DFT results

At the B3LYP-D4/C-PCM with no outer waters level, [MoCl2(H2O)4]⁺ in aqueous solution (octahedral, S = 3/2) shows a bond distance R(Mo–Cl) of 2.421 Å and a d(Mo–OH2) of 2.163 Å.